formula & space group & theory & density of states within about 0.2 eV of the Fermi level [states/eV per atom] \\
\hline
Sr$_{3}$Au$_{2}$Sn & P4/mmm & PBEsol & 0.529 \\